| Formula | Case | Method | Remark | Result |
|---|---|---|---|---|
| second transition state in the aqueous cleavage of the Ge-O bond of Ge(GeH3)3-OH (a cluster model of germanium) by acid hydrolysis with H3O⁺ | 3 further explicit waters, etchant at 1 mol/L, associative path; at this point: Ge-O breaks and H transfer | B3LYP-D4/C-PCM | the vibrations don't confirm a saddle | internuclear distance of the scissile Ge–O bond to the leaving group 2.809 Å; imaginary frequency (absolute value) 30 cm⁻¹ |
| intermediate in the aqueous cleavage of the Ge-O bond of Ge(GeH3)3-OH (a cluster model of germanium) by OH⁻ | 3 further explicit waters, etchant at 1 mol/L, associative path; at this point: adduct | B3LYP-D4/C-PCM | - | internuclear distance of the scissile Ge–O bond to the leaving group 2.167 Å |
| second transition state of water attack on the GeO model cluster Ge(OH)-OGeOH in aqueous solution (Ge–O cleavage pathway) | 3 further explicit waters, in pure water, associative path; at this point: 3 H transfers | B3LYP-D4/C-PCM | - | internuclear distance of the scissile Ge–O bond to the leaving group 1.953 Å; imaginary frequency (absolute value) 288 cm⁻¹ |
| the intermediate in the aqueous cleavage of the Ge-O bond of GeH(SiH3)2-OH (a cluster model of SiGe) by H3PO4 | 3 further explicit waters, etchant at 1 mol/L, associative path; at this point: adduct | B3LYP-D4/C-PCM | - | internuclear distance of the scissile Ge–O bond to the leaving group 2.533 Å |
| the third intermediate in the aqueous cleavage of the Ge-O bond of GeF3-OSi(OH)3 (a cluster model of a silicate of Ge) by HCl | 3 further explicit waters, etchant at 1 mol/L, its parts already together, associative path; at this point: adduct | B3LYP-D4/C-PCM | - | internuclear distance of the scissile Ge–O bond to the leaving group 2.023 Å; new Ge–Cl bond length 2.238 Å; entering group–reaction centre–leaving group bond angle 91 deg |
| first transition state in the aqueous cleavage of the Ge-O bond of Ge(OH)3-OSiH3 (a cluster model of SiGe's oxide) by H3PO4 | 4 further explicit waters, etchant at 1 mol/L, associative path; at this point: Ge-O forms | B3LYP-D4/C-PCM | - | internuclear distance of the scissile Ge–O bond to the leaving group 1.782 Å; imaginary frequency (absolute value) 61 cm⁻¹; length of the partially formed Ge-O bond 2.603 Å; ∠(incoming group···central atom–leaving group) 172 deg |
| second intermediate of the Ge(OH)3–OGe(OH)3 cluster (modelling GeO2) during hydrolytic cleavage of its Ge–O bond in water | 6 further explicit waters, in pure water, associative path; at this point: adduct | B3LYP-D4/C-PCM | - | internuclear distance of the scissile Ge–O bond to the leaving group 1.932 Å |